Calculated properties

the gas-phase dissociation SnF3I⁻ → SnF3 + I⁻ / ωB97M-V//ωB97X-D3(BJ) (remark: not checked against measurements) / energy change on dissociation at 0 K: 2.13 eV
cubic Ni (Fm-3m), O atom adsorption on the (111) surface, unreconstructed, with the A step (close-packed, with a square microfacet), on the vicinal (557) surface with terraces 12.0 Å wide, one O per 7.3 Å of step, with O at the step, in an hcp hollow, bonded to 2 Ni of the terrace and 1 Ni of the step's foot / PBEsol / μ(O): 0.1 Bohr magnetons
adsorbate-free Pt(111), one impact of a neutral 4 eV Xe atom, incident at 45° from the normal, on a line that passes 0.88 Å from Pt at the top and 1.29 Å from Pt at the top, slab at 0 K, at the moment of the greatest force on the projectile / PBEsol on r2SCAN geometries (remark: not checked against measurements; one trajectory, not a mean) / P.E. w.r.t. the resting slab and a non-interacting projectile: 1.40 eV
single Ni dopant replacing a host atom 4.6 Å under the Ru(10-10) surface / RPBE on rescaled rev-vdW-DF2 geometries (remark: the same calculation in rev-vdW-DF2 missed its lab check on pure metals) / ΔE_subst with ferromagnetic Ni(s) as source and Ru(s) as sink: 0.29 eV